Si28B24N54C8H10 model of amorphous SiBCN with 8 at.% hydrogen, reaction Si-N + H2O → Si-OH + H-N of one molecule with one Si-N bond, attack on Si bonded to 3 N and 1 C, at one 1.86 Å bond chosen for a low-energy TS, the leaving N linking 3 Si with angles of 107° and 119° to that bond; PBE0-D3(BJ) on r2SCAN+rVV10 geometries (remark: barely checked against measurements; the glass is a bond-switching model; this glass's gap and easiest reactions may be those of defects; probably about 0.2 eV too low, to judge by coupled cluster on molecules); E_TS (vs. free gas + empty glass): -0.59 eV; barrier height from the molecule's lowest-energy configuration adjacent to the bond: 0.23 eV
gas-phase dissociation InMe2(OH)⁻ → InMe(OH)⁻ + CH3; ωB97M-V//ωB97X-D3(BJ) (remark: not checked against measurements); dissociation energy at 0 K: 1.42 eV
gas-phase dissociative ionization e⁻ + AlMe(PH3) → Al(PH3)⁺ + CH3 + 2 e⁻; ωB97M-V//ωB97X-D3(BJ) (remark: not checked against measurements); thermodynamic energy threshold E_thr at 0 K: 8.14 eV
pristine NiAl (110) facet, surface Ni atom (bonded to 6 Al and 4 Ni, and to Br of the adsorbate; 0.2 Å below the adsorbate-free surface's top heavy atom; one of 2 alike) beside reacted SiBr4 (split into Br3Si (on Al and Ni) and Br (on Al and Ni)), adsorbate coverage of 1.08 per nm²; r2SCAN on r2SCAN+rVV10 geometries (remark: other products may be lower); Bader effective charge of nickel in the ground state: -1.43 e; Bader charge on Ni in the core-hole state, including the charge of the hole: -0.65 e
the gas-phase dissociative ionization e⁻ + AlMe2(SH) → AlMe2 + SH⁺ + 2 e⁻; PBE0-D3(BJ)//ωB97X-D3(BJ) (remark: not checked against measurements); thermodynamic energy threshold E_thr at 0 K: 14.45 eV
Mo in Im-3m, #229, diffusion of interstitial H, over-barrier hopping only; r2SCAN + harmonic transition-state theory (remark: this method missed its lab check on activation energies); diffusion isotope effect D_D/D_H (T = 100 °C): 0.64; diffusion isotope effect D_D/D_H (T = 400 °C): 0.70; diffusion isotope effect D_D/D_H (T = 800 °C): 0.71
imidazole adsorbed on α-cristobalite SiO2(101) with 2.4 OSiMe3 and 2.4 OH per nm², molecularly adsorbed at 0.61 per nm²; r2SCAN+rVV10 (remark: not checked against measurements; one of several forms of this termination); E_ads (negative for stable adsorption): -0.87 eV
bare TiN(100), C atom (bonded to H and 2 C; one of 5 alike) of intact adsorbed aniline, coverage 0.86 per nm²; PBEsol ΔSCF on r2SCAN+rVV10 geometries (remark: not checked against measurements); E_B(C 1s) + φ(adsorbate-free surface) − E_B(C 1s of aniline gas, site bonded to H and 2 C with heavy atoms at 1.39 and 1.40 Å): -1.88 eV
isolated system of one neutral hydrogen atom and one neutral neon atom, lowest-lying state found, measured from the free-atom dissociation limit; scalar-relativistic CCSD(T) (remark: not checked against measurements); potential energy of interaction with the atoms 2 Å apart: 0.158 eV; potential energy of interaction with the atoms 2.2 Å apart: 0.077 eV; potential energy of interaction with the atoms 2.4 Å apart: 0.035 eV
polar orthorhombic (Pca21) Hf0.5Zr0.5O2, on a (111) polar-phase template at +3% epitaxial strain, in its own energetically favored orientation, one Hf16Zr16O64 quasirandom configuration; DFT-PBEsol (remark: not checked against measurements); short lattice constant of the pseudocubic cell: 5.099 angstrom; intermediate pseudocubic lattice parameter: 5.103 angstrom; longest pseudocubic lattice parameter: 5.314 angstrom
a-InGaZnO4 (low density, 4.75 g/cc), Ga atom (neighbours O at 1.82, 1.83 and 1.89 Å; H at 1.59 Å; nearest metal In at 3.19 Å; 1.59 Å from the defect) at an O vacancy holding one H (charge +1; as H on metal; the missing O was bonded to 2 In and 1 Ga; nearest metals Ga at 1.8 Å, In at 2.3 Å, In at 2.4 Å, Ga at 3.3 Å and Zn at 3.4 Å); HSE06 on r2SCAN geometries (remark: such values missed their lab check; a learned potential made the glass); quadrupole interaction constant C_Q of the ⁷¹Ga nucleus: 12.9 MHz; quadrupole asymmetry parameter η: 0.31
amorphous phase of In-Ga-Zn-O with 2:2:1 cation stoichiometry, Ga atom (with a share of the trapped electrons; neighbours O at 1.90, 1.94 and 1.98 Å; nearest metal In at 2.64 Å; 3.4 Å from the defect) at interstitial H (charge -1; as a hydroxyl; nearest metals Zn at 2.3 Å, Ga at 2.4 Å, Ga at 2.4 Å, In at 2.8 Å and In at 2.9 Å); DFT-r2SCAN (remark: not checked against measurements; a learned potential made the glass; it may ionize in a larger cell; metals trap two of the electrons, and in HSE06 such forms are almost never as stable as charge +1; without the cell's charged background, about 0.2 eV higher per unit of positive charge; with the core hole its sign may differ); Ga 1s BE shift (initial state only) vs. mean Ga BE of the defect-free film: 0.02 eV; initial-state Ga 1s core-level shift (CLS) from the same atom's binding energy in the pristine structure: -0.10 eV